DFT results

PdNi<sub>4</sub>Cu<sub>4</sub> (100) surface in I4/mmm, no. 139, film 7.6 angstroms in thickness by HISS (remark: doubtful: it includes the strain energy of another functional's geometry) -> specific surface energy 1.15 J/m²
Cd<sub>2</sub>HgS<sub>2</sub>Se (100) surface in Cmc2<sub>1</sub>, no. 36, film 12.6 angstroms in thickness by Stillinger-Weber (force field) -> specific surface energy 0.89 J/m²